First-principles data

Mg3YZn3 [P63/m]; PET-OMat-S (machine-learned potential); V/N 20.4 Å³/atom
Mg5Zn [R32], Ga substituting for Zn, 1 in 8; PET-OMAD-S (machine-learned potential); substitution energy E_sub -0.23 eV
Ba2O2S2Si [P21/m], As_{S} defect (5-fold site), 1-in-8 replacement; DFT (LDA) (remark: doubtful: it includes the strain energy of another functional's geometry); substitution energy E_sub 3.36 eV
NiAs-type CuSn, Mo_{Sn} defect, 1-in-16 replacement; DFT-r2SCAN; a 4.128 Å; lattice parameter c 4.993 Å; ⟨d⟩ from the doped site to its 6 NNs 2.695 Å; volume change per atom -0.924 %
CSiV3(001) [Pnma], film 16.7 angstroms in thickness; DFT-HSE06; theoretical E_gap 0.00 eV
Al2C4Ta5Zr [P-3m1], Ti_{Ta} defect (site 3 of 3), 1-in-20 replacement; DFT-PBEsol; substitution energy E_sub -0.76 eV
HfMg2O4 [Fd-3m], V_{Mg} (q = 0) defect, calculated in a cell of 28 atoms; r²SCANh; theoretical widest DOS gap near the Fermi level EF 4.339 eV; theoretical ε(lowest unoccupied) − ε(highest occupied) 0.722 eV; cell spin magnetic moment 2 μ_B; highest spin moment of any atom 0.402 μ_B
O4OsRb2(101) [I-42m], film 10.2 angstroms in thickness; sX-LDA; electron affinity (EA) 3.34 eV
AlNNiSc [P4/nmm]; DFT-r2SCAN; a 3.345 Å; lattice parameter c 9.156 Å; crystal density 4.688 g cm⁻³; ⟨dNN⟩ 2.057 Å; shortest interatomic distance d_min 1.887 Å
Mo2Cr3Fe [R-3m], neutral C interstitial, 24-atom cell, from the pure elements; DFT-HSE06 (remark: doubtful: it includes the strain energy of another functional's geometry); formation energy 0.67 eV
stannite-type CoCu2GeS4, Al_{Ge} defect, 1-in-4 replacement; DFT-HSE06 (remark: not the ground state; doubtful: the moment doesn't fit the electron count, so bands are partly filled on this k-mesh); theoretical widest DOS gap near the Fermi level EF 1.199 eV; theoretical ε(lowest unoccupied) − ε(highest occupied) 0.000 eV; cell spin magnetic moment 12 μ_B; highest spin moment of any atom 2.506 μ_B
BO3Sb, Zn_{Sb} defect in a sheet, 1-in-6 replacement; DFT-PBEsol; theoretical widest DOS gap near the Fermi level EF 2.786 eV; theoretical ε(lowest unoccupied) − ε(highest occupied) 0.000 eV
Al6Cu2RuW [C2], Au_{Cu} defect (14-fold site), 1-in-6 replacement; DFT-r2SCAN; a 4.313 Å; unit-cell parameter b 15.08 Å; lattice parameter c 4.346 Å; ⟨d⟩ from the doped site to its 14 NNs 2.874 Å; volume change per atom 1.060 %
F3KMn(001) [P21/m], film 8.8 angstroms in thickness; LDA+U (remark: not the ground state); theoretical E_gap 2.55 eV
SrCu3 [P63/mmc]; DFT-PBEsol; near-Fermi-level density of states (DOS, window half-width ≈ 0.2 eV) 0.415 states/eV per atom
PSb [R3m], two-dimensional crystal, layer number N = 1; HISS; theoretical Eg (direct) 2.997 eV
Rh2O3(II)-type Al2O3, Pd_{Al} defect, 1-in-16 replacement; DFT-HSE06; substitution energy E_sub 7.89 eV
NiPdSn2(11-20) [P-3m1], film 8.0 angstroms in thickness; vdW-DF3-opt1; near-Fermi-level density of states (DOS, window half-width ≈ 0.2 eV) 0.649 states/eV per atom
BrCl3O4Pb4Sr2 [P1]; rev-vdW-DF2; heat of formation -1.84 eV/atom
Cd8S2Se3Te5Zn2 [C2]; PET-MAD-S 1.6 (machine-learned potential); V/N 29.8 Å³/atom
MgS8Sr3Y3 [R-3m], Se_{S} defect (6-fold site), 1-in-16 replacement; DFT-HSE06; near-Fermi-level density of states (DOS, window half-width ≈ 0.4 eV) 0.182 states/eV per atom
AuMn3N [Pm-3m], C_{N} defect, 1-in-8 replacement; DFT-PBEsol (remark: not the ground state); substitution energy E_sub 1.20 eV
Co3GaSc2 [P63/mmc]; PBEsol+DMFT; largest paramagnetic-state d-shell local moment at long times 0.492 μ_B; largest equal-time local magnetic moment of any d shell 1.506 μ_B; quasiparticle mass renormalization 1.668
Mo2S8TaZr [P-6m2]; r²SCAN+D3(BJ); a 3.302 Å; lattice parameter c 24.56 Å
Mn2SiTa(110) [Fm-3m], film 6.2 angstroms in thickness; HISS; net spin moment 0.92 μ_B/atom
AgF8La2 [C2/m], Ca_{La} defect, 1-in-6 replacement; DFT-PBEsol; substitution energy E_sub 3.92 eV
Cu3N [Pm-3m], Mg_{Cu} defect, 1-in-24 replacement; BEEF-vdW (remark: doubtful: it includes the strain energy of another functional's geometry); substitution energy E_sub -0.44 eV
IrPt3 [Pm-3m], neutral Ir vacancy, 32-atom cell, Ir-rich; DFT-r2SCAN; formation energy 0.52 eV
AlIrTaTc [F-43m]; PET-OMat-S (machine-learned potential); bulk elastic modulus 243 GPa
AsNi5Te2 [I4/mmm], two-dimensional crystal, number of layers: 2; r²SCAN+D3(BJ); near-Fermi-level density of states (DOS, window half-width ≈ 0.2 eV) 0.686 states/eV per atom
TiTa3RuCo7 [R3m], Pd substituting for Ru, 1 in 4; MACE-MPA-0 (machine-learned potential); substitution energy E_sub 0.09 eV
ZrPt6Sn [P4/mmm], W substituting for Zr, 1 in 4; AM05; near-Fermi-level density of states (DOS, window half-width ≈ 0.4 eV) 0.463 states/eV per atom